| crystal | symmetry | functional | volume [Å³/atom] |
|---|---|---|---|
| RbYSe2 | R-3m | r2SCAN | 31 |